Simulation summary

| compound | case | functional | remark | reaction threshold energy from thermochemistry at 0 K [eV] |
|---|---|---|---|---|
| the gas-phase dissociative electron attachment e⁻ + Ga(acac)2 → Ga(acac)⁻ + acac | acac: acetylacetonato | r2SCAN-D4//ωB97X-D3(BJ) | not checked against measurements | 1.82 |
| the gas-phase dissociative ionization e⁻ + ZnMe(OEt) → Zn(OEt) + CH3⁺ + 2 e⁻ | - | ωB97M-V//ωB97X-D3(BJ) | not checked against measurements | 12.99 |
| ion-pair process e⁻ + RuCl2(CO) → [RuCl2]⁻ + [CO]⁺ + e⁻ (gas phase) | - | CCSD(T)//ωB97X-D3(BJ) | not checked against measurements | 12.54 |
| gas-phase ion-pair formation e⁻ + BMe2(NEtMe) → BMe2⁻ + NEtMe⁺ (rearranged) + e⁻ | - | ωB97M-V//ωB97X-D3(BJ) | not checked against measurements | 10.43 |
| H⁻ + SiClBr2⁺ ion-pair channel of gas-phase SiHClBr2 under electron impact | - | r2SCAN-D4//ωB97X-D3(BJ) | not checked against measurements | 10.68 |
| gas-phase dissociative electron attachment e⁻ + TaF5(SMe2) → TaF4(SMe2)⁻ (as loosely held pieces) + F | - | r2SCAN-D4//ωB97X-D3(BJ) | not checked against measurements | 5.13 |
| gas-phase dissociative electron attachment e⁻ + Ti(NMe2)2(OH)2 → Ti(NMe2)(OH)2⁻ + NMe2 | - | B2GP-PLYP-D3(BJ)//ωB97X-D3(BJ) | not checked against measurements; a ground state's spin is unsure | 3.18 |
| electron-impact polar dissociation of OF gas to F⁻ + O⁺ | - | ωB97M-V//ωB97X-D3(BJ) | not checked against measurements; unsure, as CCSD(T) disagrees | 12.74 |
| the gas-phase dissociative ionization e⁻ + Ta(OMe)5 → Ta(OMe)4 + OCH3⁺ (rearranged) + 2 e⁻ | - | PBE0-D3(BJ)//ωB97X-D3(BJ) | not checked against measurements | 11.61 |
| the gas-phase dissociative electron attachment e⁻ + FeF(CO) → FeF⁻ + CO | - | PBE0-D3(BJ)//ωB97X-D3(BJ) | not checked against measurements | 0.07 |
| the gas-phase dissociative electron attachment e⁻ + Co(MeCp)H → CoH⁻ + MeCp | - | PBE0-D3(BJ)//ωB97X-D3(BJ) | not checked against measurements; a ground state's spin is unsure | 2.53 |
| gas-phase dissociative ionization e⁻ + GeMeF → GeF⁺ + CH3 + 2 e⁻ | - | CCSD(T)//ωB97X-D3(BJ) | not checked against measurements | 10.28 |
| gas-phase ion-pair formation e⁻ + ZrEt4 → ZrEt3⁺ (rearranged) + C2H5⁻ + e⁻ | - | PBE0-D3(BJ)//ωB97X-D3(BJ) | not checked against measurements | 8.09 |
| gas-phase dissociative electron attachment e⁻ + Sn(OtBu)2 → Sn(OtBu) + OtBu⁻ | - | PBE0-D3(BJ)//ωB97X-D3(BJ) | not checked against measurements | 1.75 |
| the gas-phase dissociative electron attachment e⁻ + CrO2Cl2 → CrOCl2 + O⁻ | - | CCSD(T)//ωB97X-D3(BJ) | not checked against measurements; some of this molecule's thresholds have a large triples correction | 3.07 |
| gas-phase dissociative ionization e⁻ + InMe3(NH3) → InMe3⁺ + NH3 + 2 e⁻ | - | ωB97M-V//ωB97X-D3(BJ) | not checked against measurements | 8.69 |
| gas-phase dissociative electron attachment e⁻ + ZnH(NEt2) → ZnH + NEt2⁻ | - | PBE0-D3(BJ)//ωB97X-D3(BJ) | not checked against measurements | 2.31 |
| gas-phase dissociative ionization e⁻ + MoCp(OH)2 → MoCp(OH) + OH⁺ + 2 e⁻ | - | ωB97M-V//ωB97X-D3(BJ) | not checked against measurements; a ground state's spin is unsure | 16.75 |
| gas-phase ion-pair formation e⁻ + ZrCl(OMe) → ZrCl⁺ + OCH3⁻ + e⁻ | - | r2SCAN-D4//ωB97X-D3(BJ) | not checked against measurements; a ground state's spin is unsure | 10.27 |
| gas-phase dissociative ionization e⁻ + Ru(C4H6)(CO)2 → Ru(CO)2 + 1,3-C4H6⁺ + 2 e⁻ | ligand: butadiene | B2GP-PLYP-D3(BJ)//ωB97X-D3(BJ) | not checked against measurements | 11.60 |
| gas-phase dissociative ionization e⁻ + HfCl2(OMe)2 → HfCl2(OMe)⁺ + OCH3 + 2 e⁻ | - | B2GP-PLYP-D3(BJ)//ωB97X-D3(BJ) | not checked against measurements | 12.43 |
| gas-phase dissociative electron attachment e⁻ + InH(OEt) → InH⁻ + OEt | - | ωB97M-V//ωB97X-D3(BJ) | not checked against measurements; a structure keeps a stray imaginary mode | 1.49 |
| appearance of Cl⁺ from gaseous AsCl3 under electron impact (co-products: AsCl2 + 2 e⁻) | - | CCSD(T)//ωB97X-D3(BJ) | not checked against measurements | 16.02 |
| gas-phase ion-pair formation e⁻ + Zn(allyl) → Zn⁺ + allyl⁻ + e⁻ | - | PBE0-D3(BJ)//ωB97X-D3(BJ) | not checked against measurements | 9.00 |
| gas-phase ion-pair formation e⁻ + SiMe(vinyl) → SiMe⁺ + C2H3⁻ + e⁻ | - | CCSD(T)//ωB97X-D3(BJ) | not checked against measurements | 9.98 |
| Ru(C4H6)(CO)⁺ + CO + 2e⁻ channel in electron ionization of gas-phase Ru(C4H6)(CO)2 | ligand: butadiene | r2SCAN-D4//ωB97X-D3(BJ) | not checked against measurements | 9.28 |
| appearance of F⁺ from gaseous (SiF3)2O under electron impact (co-products: SiF3OSiF2 + 2 e⁻) | parent molecule: hexafluorodisiloxane | B2GP-PLYP-D3(BJ)//ωB97X-D3(BJ) | not checked against measurements | 24.33 |
| gas-phase dissociative ionization e⁻ + BH3(py) → BH3⁺ + pyridine + 2 e⁻ | py: pyridine | r2SCAN-D4//ωB97X-D3(BJ) | not checked against measurements | 13.19 |
| SnClI2⁻ + Cl dissociation channel of electron attachment to an isolated SnCl2I2 molecule | - | r2SCAN-D4//ωB97X-D3(BJ) | not checked against measurements | -0.49 |
| dissociative ionization of gas-phase C2H6 by electron impact to give C2H5⁺ + H + 2e⁻ | parent molecule: ethane | B2GP-PLYP-D3(BJ)//ωB97X-D3(BJ) | this method's mean absolute error is over its lab check's limit | 12.28 |
| the gas-phase dissociative electron attachment e⁻ + SnMeBr2 → SnBr2 + CH3⁻ | - | r2SCAN-D4//ωB97X-D3(BJ) | not checked against measurements | 1.08 |
| gas-phase dissociative ionization e⁻ + StBu → (CH3)2CS + CH3⁺ + 2 e⁻ | parent molecule: tert-butanethiyl radical | B2GP-PLYP-D3(BJ)//ωB97X-D3(BJ) | not checked against measurements | 11.07 |